DFT-r2SCAN run on Ti2Ni3Be [P6_3/mmc, No. 194] finished: total magnetic moment per atom = 0.3 μB per atom
r2SCAN+rVV10 run on γ-palladium(II) chloride finished: total magnetic moment per atom = 0.0 μB per atom
DFT-r2SCAN run on Ca2MgP2 [Ibam, No. 72] finished: total magnetic moment per atom = 0.0 μB per atom
r2SCAN+U run on FeVSbO6 [P42nm] finished: total magnetic moment per atom = 0.0 μB per atom